First-principles data

| Crystal | System | Method | Remark | Result |
|---|---|---|---|---|
| hydroxylated monoclinic ZrO2(-111), with 2.3 terminal OH, 2.3 bridging OH and 2.3 H2O per nm² | etch step *Zr + *OH + HF(g) → *Zr-F + H2O(g) (HF turning OH into H2O), 1.33 nm² cell | r2SCAN+rVV10 | not checked against measurements; no saddle was found; the barrier from the intact adsorbed state is unknown | E_act (measured from the beginning of the reaction pathway) 0.00 eV |
| NH2/NH-terminated β-Si3N4(0001) (6.0 NH2 nm⁻², 6.0 NH nm⁻²) | reaction N-H* + Hf(OMe)4 → N-Hf(OMe)3* + MeOH (first ligand exchange), 1.50 nm² cell | HSE06-D3(BJ)//r2SCAN+rVV10 | r2SCAN+rVV10 missed its lab check on barriers | activation energy with respect to the adsorbed reactant 0.80 eV; E_TS relative to separated reactants -0.45 eV; reverse activation energy from the adsorbed products 0.34 eV; energetic span of the reaction path, desorption included (largest rise from any state to a later one) 1.20 eV |